Calculated properties

crystal; symmetry; case; functional; remark; result
zinc blende ZnS; F4̄3m; Au(Zn) center; DFT (r2SCAN); -; "distance from the Au atom to its nearest neighbour, S (charge +1) 2.40 Å; displacement of the Au atom from the lattice site (charge +1) 0.18 Å; distance from the Au atom to its nearest neighbour, S (charge 0) 2.44 Å; displacement of the Au atom from the lattice site (charge 0) 0.09 Å; distance from the Au atom to its nearest neighbour, S (charge -1) 2.38 Å; displacement of the Au atom from the lattice site (charge -1) 0.41 Å"
aminated monoclinic HfO2(001), with 3.8 bridging NH2 and 3.8 bridging OH per nm², then modified (added HCl: 1.9 per nm²); -; recoil ejection of HfCl from the surface, kick along the outward normal to the group HfCl as a whole with ligands that it shared with its neighbours, which has 6 Hf-O and 1 Cl-Hf bonds to the surface and whose Hf lies 3.18 Å below the highest atom, 1.06 nm² cell at 0 K; r2SCAN molecular dynamics; "not checked against measurements; may be off, as the trajectory didn't conserve energy well"; outward kinetic energy left to the HfCl(OH)3 once it has escaped (estimated after a recoil of 25.11 eV) 0.55 eV
gas-phase protolysis W((CH3)3CN)2(N(CH3)2)2 + HCOOH → W((CH3)3CN)2(N(CH3)2)(HCOO) + HN(CH3)2; -; -; PW6B95-D3(BJ)//ωB97X-D3(BJ); the same calculation in ωB97M-V missed its lab check on transition metals' reaction enthalpies; reaction enthalpy at 298 K -39.3 kJ/mol
Ir(111)-(2×2) with 0.25 ML of O in fcc sites; -; Si atom (bonded to F and 3 C) of intact adsorbed SiMe3F, coverage 0.98 per nm²; r2SCAN on r2SCAN+rVV10 geometries; the hole is probably overscreened in this small cell; "Bader charge of Si (with the core hole, counting its charge) 2.17 e; adsorbate's gain of Bader electrons with the core hole (which overstates the charge transfer) 0.24"
glassy Ga₂O₃; -; "Ga atom (bonded to 4 O; to 5 O without the defect; 2.22 Å from the defect) at an O vacancy holding one H (charge +1; as H on metal; the missing O was bonded to 3 Ga; nearest metals Ga at 1.9 Å, Ga at 2.2 Å, Ga at 2.6 Å, Ga at 2.7 Å and Ga at 2.9 Å)"; HSE06 on r2SCAN geometries; "such values missed their lab check; a learned potential made the glass"; quadrupole coupling C_Q of ⁷¹Ga 29.2 MHz
amorphous In-Zn oxide (In:Zn = 1:3); -; "Zn atom (bonded to 4 O and 1 H; to 5 O without the defect; 2.16 Å from the defect) at an O vacancy holding one H (charge +1; as H on metal; the missing O was bonded to 1 In and 3 Zn; nearest metals In at 1.8 Å, Zn at 2.1 Å, Zn at 2.2 Å, Zn at 2.2 Å and In at 3.3 Å)"; DFT (r2SCAN); "such values missed their lab check; a learned potential made the glass"; "quadrupole coupling C_Q of ⁶⁷Zn -18.1 MHz; field-gradient asymmetry η 0.67"
Sn-O bond breaking in Sn(OH)₃-OIn(OH)₂(H₂O) by aqueous H₃PO₄, as a cluster model of an oxide of In, Ga, Zn or Sn (IGZO, ITO and the like); -; 3 further explicit waters, etchant at 1 mol/L, a path on which the metal first binds the new group; r2SCAN-D4/SMD//B3LYP-D4; "this method missed its lab check; in ωB97M-V/SMD it lies below a neighboring minimum, so is no barrier from that side; includes the metal's uptake of water; the metal may hold too few waters; forms with a further bridge, which can be much lower, were left out"; Gibbs energy of the second transition state relative to the separated reactants (H transfer, 25 °C) -124.0 kJ/mol
Al₀.₇₅Sc₀.₂₅N with 6.25% cation-site Si doping compensated by 2.08% cation-site vacancies in the layered-hexagonal (h-BN-type) phase, layers held planar; -; clamped to the wurtzite phase's (0001) plane at -3% biaxial strain, one quasi-random Al32Sc12Si3N48 cell; DFT (r2SCAN); not checked against measurements; energy relative to the wurtzite film 496.6 meV per formula unit
amorphous In-Ga oxide (In:Ga = 1:1); -; O atom (of those within 4 Å) whose 1s level changes most at an O vacancy (charge 0); r2SCAN with a full core hole; "such values missed their lab check; a learned potential made the glass; some sites may ionize in a larger cell; some sites aren't minima in HSE06; some sites include a lasting rearrangement of the glass"; "shift of the centroid of the O K-edge absorption (relative to the same atom without the defect, mean over 32 sites) -0.07 eV; shift of the centroid of the O K-edge absorption (relative to the same atom without the defect, lowest of 32 sites) -0.58 eV; shift of the centroid of the O K-edge absorption (relative to the same atom without the defect, highest of 32 sites) 0.35 eV; scatter (1σ) of the shift of the centroid of the O K-edge absorption (over 32 sites) 0.22 eV; shift of the centroid of the O K-edge absorption (relative to the same atom without the defect, mean over the 5 sites where it's bonded to 3 Ga) -0.17 eV; shift of the centroid of the O K-edge absorption (relative to the same atom without the defect, mean over the 11 sites where it's bonded to 2 In and 1 Ga) -0.06 eV"
W-on-Hf substitutional defect near the amorphous HfO₂/amorphous SiO₂ heterointerface; -; 0.3 Å into the amorphous HfO2 from interface 2, at a site bonded to 7 O; hybrid DFT (HSE06); "one site in one model; includes a wider rearrangement of the stack; not converged with the cell's size; this method missed its lab check"; "transition level above valence band of amorphous SiO2 (-2/-3) 4.83 eV; transition level below conduction band of amorphous SiO2 (-2/-3) 2.65 eV"
2H-WS2; P63/mmc; Mo on W's site next to interstitial H, 2H polytype, at the measured lattice, charge 0, Cs symmetry, local vibrational mode: the 2nd highest of 4, a bend or wag of H across its bond to S; DFT-PBEsol; -; harmonic wavenumber 592 cm-1
non-crystalline In-Zn oxide of metal composition In:Zn = 1:5; -; "H atom (neighbours Zn at 1.61 Å (which has 3 O), Zn at 1.66 Å (3 O); nearest O at 2.27 and 2.67 Å) at interstitial H (charge -1; as H on metal; nearest metals Zn at 1.6 Å, Zn at 1.7 Å, Zn at 2.4 Å, Zn at 2.5 Å and In at 3.1 Å)"; DFT (r2SCAN); "such values missed their lab check, which had only other elements; a learned potential made the glass; usually not the lowest form at this charge"; "quadrupole coupling C_Q of ²H 0.072 MHz; field-gradient asymmetry η 0.49"
amorphous In-Ga-Zn oxide (In:Ga:Zn = 2:3:1); -; Zn atom (bonded to 5 O at 1.90 to 2.37 Å), defect-free, quenched sample 3; r2SCAN with semicore states; "such values missed their lab check; a learned potential made the glass"; quadrupole coupling C_Q of ⁶⁷Zn -24.5 MHz
Pt₂Si; I4/mmm; freestanding 0.66-nm-thick (101)-oriented thin film, 6 atomic layers, both faces Pt-terminated and cut 0.82 Å above the next Si layer; PBEsol on rescaled r2SCAN geometries; not checked against measurements; "excess energy over the bulk crystal (0 K) 0.436 eV/atom; excess energy per nominal surface area (0 K) 1.50 J/m²"
gas-phase protolysis RhCp(CO)2 + CH3C(O)OH → Rh(CH3C(O)O)(CO)2 + CpH; -; -; PW6B95-D3(BJ)//ωB97X-D3(BJ); the same calculation in ωB97M-V missed its lab check on transition metals' reaction enthalpies; reaction enthalpy at 298 K 63.3 kJ/mol
(2×1)-reconstructed Si(100) surface with each dimer atom capped by a single F; -; "etch step (*Si)2(*SiF)SnF + HF(g) → (*Si)2SnF2 + *SiHF (HF breaking the Sn-Si dimer bond; Sn in place of the reacting Si atom), 1.18 nm² cell"; transition-state theory on HSE06-D3(BJ)//r2SCAN+rVV10 with a ωB97M-V cluster correction; r2SCAN+rVV10 missed its lab check on barriers; "log10 of the rate constant of crossing the barrier in s⁻¹ (from the adsorbed state, 25 °C) -12.2; log10 of the rate constant of crossing the barrier in s⁻¹ (from the adsorbed state, 250 °C) -1.4; log10 of the rate constant of crossing the barrier in s⁻¹ (from the adsorbed state, 600 °C) 4.4"
outward diffusion of O at the TiN(100) surface; -; 1.4 O atoms/nm², from its most stable site up to 2.15 Å deep to that on the surface; RPBE + harmonic transition-state theory on rescaled rev-vdW-DF2 geometries and vibrations; "not checked against measurements; a host atom moved far off its site"; "log10 of the rate constant in s⁻¹ (200 °C) 13.0; log10 of the rate constant in s⁻¹ (300 °C) 13.0; log10 of the rate constant in s⁻¹ (400 °C) 13.0"
non-crystalline Ga-Zn oxide of metal composition Ga:Zn = 5:1; -; "O atom (bonded to 2 Ga and 1 Zn; 3.11 Å from the defect) at interstitial H (charge -1; as H on metal; nearest metals Ga at 1.6 Å, Ga at 2.3 Å, Ga at 2.6 Å, Ga at 3.0 Å and Ga at 3.2 Å)"; DFT (r2SCAN); "such values missed their lab check; a learned potential made the glass; usually not the lowest form at this charge"; "quadrupole coupling C_Q of ¹⁷O 4.20 MHz; field-gradient asymmetry η 0.10"
Cl-covered W(110) (7.1 Cl nm⁻², added to the bare surface); -; one impact of a neutral 25 eV Ar atom, incident along the normal, aimed at a point 0.1 Å from the highest atom, which is Cl, on a line that passes 0.08 Å from Cl 1.9 Å above the top and 1.30 Å from W 0.1 Å below the top, slab at 0 K, depths below the host's highest atom, negative above it; r2SCAN molecular dynamics; one trajectory, not a mean; "kinetic energy of the slab (at 78.7 fs) 14.39 eV; kinetic energy of the slab (at 104.5 fs) 9.29 eV; kinetic energy of the slab (at 125.9 fs) 8.14 eV; kinetic energy of the slab (at 148.3 fs) 7.15 eV; kinetic energy of the slab (at 170.6 fs) 7.57 eV; kinetic energy of the slab (at 192.9 fs) 9.34 eV"
zinc blende GaAs; F4̄3m; Re(Ga) center, charge 0; DFT (r2SCAN); "such values missed their lab check; one k-point can split like atoms by about 0.3 eV"; initial-state As 3d binding-energy shift from the perfect crystal (mean over 4 atoms 2.4 Å from the defect's centre) -0.01 eV
clean Al(111); -; "surface Al atom (bonded to 8 Al, and to Co of the adsorbate; 0.2 Å above the adsorbate-free surface's top heavy atom) beside the adsorbed product of the step CoCp2 → Co(C5H5)* + C5H5*, coverage 0.91 per nm²"; r2SCAN ΔSCF on r2SCAN+rVV10 geometries; "its lab check passed, but had no case like this; the product may have lower forms"; "core-level Al 2p3/2 binding energy (from the Fermi level, calibrated to one measured line) 72.83 eV; core-level Al 2p3/2 binding-energy shift (relative to the substrate's own line) 0.18 eV; initial-state part of the Al 2p3/2 shift (relative to the substrate's own line) 0.27 eV; final-state (screening) part of the Al 2p3/2 shift (relative to the substrate's own line) -0.09 eV"
splitting of chemisorbed MoO₂Br₂ into adsorbed MoO₂Br and a bromine adatom on Si-terminated Mo₅Si₃(110); -; -; rev-vdW-DF2; this method puts whole depositions too far uphill; reaction energy (each species adsorbed separately) -0.78 eV
GaInZnO₄; R3m; Co(Zn) center, ordered model, neutral, 3 unpaired electrons, 1e20 defects/cm³; r2SCAN + T-matrix and Boltzmann transport; "this method missed its lab check; leaves out scattering by the defect's spin or reorientation; the real, disordered material conducts heat much less well"; "mean phonon-defect scattering rate (0.5 THz) 0.00041 ns⁻¹; mean phonon-defect scattering rate (1 THz) 0.0074 ns⁻¹; mean phonon-defect scattering rate (1.5 THz) 0.047 ns⁻¹; mean phonon-defect scattering rate (2 THz) 0.17 ns⁻¹; mean phonon-defect scattering rate (3 THz) 6.3 ns⁻¹; mean phonon-defect scattering rate (4 THz) 4.4 ns⁻¹"
F⁻-induced cleavage of the Si-C bond of SiF₃-CH₂Cl in water (cluster model of an as-deposited or plasma-treated low-k film); -; 3 further explicit waters, etchant at 1 mol/L, associative path; DLPNO-CCSD(T)/CBS//B3LYP-D4 plus ωB97M-V/SMD solvation; "this method missed its lab check; no saddle was found, so a constrained structure stands in for it"; Gibbs energy of the first transition state relative to the separated reactants (Si-F forms, 25 °C) 31.4 kJ/mol
substitutional La on the Zr site in amorphous Zr₄₁Si₁₁N₄₈; -; mean over sites; DFT (r2SCAN); "not checked against measurements; a learned potential made the glass"; substitution energy (against bulk La and bulk Zr) 1.26 eV
β-phase Si₃N₄(0001), clean and reconstructed; -; one impact of a neutral 50 eV Ar atom, incident at 55° from the normal, on a line that passes 0.82 Å from N 0.5 Å below the top and 1.53 Å from Si 1.9 Å below the top, slab at 0 K, depths below the host's highest atom, negative above it; r2SCAN molecular dynamics; one trajectory, not a mean; "depth of the projectile (at 0.8 fs) -2.77 Å; depth of the projectile (at 5 fs) -2.40 Å; depth of the projectile (at 9.2 fs) -2.02 Å; depth of the projectile (at 13.4 fs) -1.65 Å; depth of the projectile (at 17.6 fs) -1.28 Å; depth of the projectile (at 21.7 fs) -0.91 Å"
wurtzite-type ZnO containing 8.33 at.% substitutional selenium on an anion basis; -; stress-free, Zn48O44Se4 cell, uniform polarization reversal through the layered hexagonal structure; HSE06 on r2SCAN+rVV10 geometries; -; calculated band gap (at the transition state) 2.32 eV
alpha-quartz SiO2; P3221; B on Si's site next to interstitial Na, charge -1, spin 1/2, about C1 symmetry, nucleus: O with 2 Si at 1.61 to 1.71 Å, 1.71 Å from the atom with the most spin; r2SCAN on HSE06 geometries; this charge is never the stable one; "quadrupole coupling eQVzz/h of ¹⁷O -3.50 MHz; net spin on the atom (in its Voronoi cell) 0.146 electrons"
excess oxygen atom in a-Hf₄₁Si₁₁N₄₈; -; in one cell, at the highest saddle of the easiest endless path, with nearby atoms Si 1.90, Hf 2.02, Hf 2.15 Å away, without zero-point energy; RPBE on rescaled r2SCAN geometries; "not checked against measurements; the glass itself settled at a saddle, which makes this unsure; a most stable site has a host atom moved to another place, and a lower one may have been missed; for H in metallic glasses such barriers are mostly above the measured ones; a learned potential made the glass"; activation energy of diffusion 2.66 eV
3C-SiC; -; Au(Si) center, 3C polytype, charge 0, spin 3/2, about Td symmetry, nucleus: Si with 4 C at 1.88 to 1.89 Å, 6.18 Å from the atom with the most spin, mean of 12 alike; DD-PBE0 on HSE06 geometries; the isotropic part lacks core polarization; "isotropic ²⁹Si hyperfine coupling a -0.57 MHz; axial ²⁹Si hyperfine coupling b (A∥ = a + 2b) -0.33 MHz"
ZrC; Fm3̄m; Fe(C) center; DFT (r2SCAN); -; "Bader charge of Fe -0.75 e; magnetic moment of Fe 2.50 μB; relaxation volume 12.3 Å³; shortest Fe-Zr distance 2.56 Å"
N₂O* → N₂* + O* on Mo(110) precovered with 10.7 CO/nm²; -; 1.12 nm² cell; RPBE//rev-vdW-DF2; the layer rearranges into a higher form than its reference, and a lower one may exist; reverse activation barrier from the separately adsorbed products 2.53 eV